Simulation summary

When 4H-SiC (P63mc) at a substitutional V doping level of 7.6×10²⁰/cm³ (1.56% of Si lattice sites) (periodic array of neutral dopants, site beside 4 C (quasi-cubic), at the undoped r2SCAN lattice, site symmetry m, no spin-orbit coupling) is calculated with LAK on r2SCAN geometries (remark: not checked against measurements; another form is close in energy, and other methods may prefer it), the ε̄_d(maj) − EV of the V d level in the conduction band, majority spin is 3.08 eV, the E_min(V d, majority spin, CB) − E_VBM is 2.75 eV, the E_top(majority-spin V d, CB) − E_VBM is 3.92 eV, the electron filling of the spin-majority V d-derived level in the conduction band is 0.0 % and the V weight of the majority-spin V d level in the conduction band is 55 %.